AM05 predicts that BaCaTiNbO₆ (P4mm) has an electronic DOS g(E_F) of 0.216 states/eV per atom. r²SCAN+rVV10 predicts that Mn₂AsBr (P3m1) (under 4 GPa) has an electronic DOS g(E_F) of 0.380 states/eV per atom, an average Fermi velocity of 2.564 10⁵ m/s and a largest atomic spin magnetic moment of 3.786 Bohr magnetons.